Simulation summary

Within r²SCAN+U, Mg1 Mn1 O7 P2 (C2) (remark: without LO-TO splitting) is found to have a highest Γ-point phonon frequency of 1135 cm⁻¹.